## bare TiN(100), Al atom (in C2H6Al; bonded to 2 C, and to N and Ti of the surface) of the adsorbed product of the step AlMe3 → AlMe2* + Me*, coverage 0.86 per nm²
PBEsol ΔSCF on r2SCAN+rVV10 geometries results
remark: its lab check passed, but had no case like this; the program warned about the relaxation's electronic state; its calibration, in a metal, may not carry over; the product may have lower forms
core-level Al 2p3/2 binding energy (from the Fermi level, calibrated to one measured line): 72.58 eV

## clean Pd(111), Al atom (in C2H5Al; bonded to C, and to 3 Pd of the surface) of reacted AlEt3 (split into C2H5Al (on Pd) and 2 × C2H5 (on Pd)), areal coverage of 0.95 per square nanometer
r2SCAN ΔSCF on r2SCAN+rVV10 geometries results
remark: its lab check passed, but had no case like this; its calibration, in a metal, may not carry over; other products may be lower
core-level Al 2p3/2 binding energy (from the Fermi level, calibrated to one measured line): 72.22 eV